Simulation summary

Task: estimate the r2SCAN+rVV10 result for a surface Al atom (bonded to 6 Ni and 2 Al, and to Cl of the adsorbate; 0.2 Å above the adsorbate-free surface's top heavy atom; one of 4 alike) beside intact adsorbed WCl5 on bare NiAl (110) substrate (coverage 1.08 per nm²).
Answer: shortest Al-Ni bond distance 2.49 Å, d_max(Al–Ni) 2.64 Å, min. Al-Al bond distance 2.86 Å, maximum Al–Al bond length 2.90 Å and length of the Al-Cl bond to the adsorbed species 2.33 Å